With rev-vdW-DF2, we obtain for adsorbed CH₃C(C)CHC(C)C on Ru(0001) (remark: this method missed its lab check) an E_form using CH₄ gas and H₂ gas as references of 6.78 eV.
Calculations on gaseous AlClI (name: chloroiodoaluminium) with PBE0-D3(BJ)//ωB97X-D3(BJ) yield an adiabatic ionization energy of 7.57 eV.